DFT results

| crystal | symmetry | system | theory | V/N [Å³ per atom] |
|---|---|---|---|---|
| NaCu3SSe | P3m1, #156 | - | HSE03 | 23.2 |
| VMoSi2C4 | P3m1, #156 | - | HSE06 | 11.0 |
| Ba2NF | R-3m, #166 | +2.4% (0001) biaxial strain | BLYP | 25.1 |
| AlBNP | Pmc21, #26 | +1.5% (100) biaxial strain | GGA-PBEsol | 11.8 |